Compound	System	Method	Remark	NQCC C_Q for Ga-71 [MHz]	Electric-field-gradient (EFG) asymmetry η
amorphous InGaO_x (In/Ga = 1/5)	Ga atom (bonded to 4 O; 3.79 Å from the defect) at interstitial H (charge -1; as a hydroxyl; nearest metals Ga at 2.3 Å, Ga at 2.6 Å, In at 2.7 Å, Ga at 2.8 Å and Ga at 3.1 Å)	r2SCAN	such values missed their lab check; a learned potential made the glass; metals trap two of the electrons, and in HSE06 such forms are almost never as stable as charge +1	15.2	0.84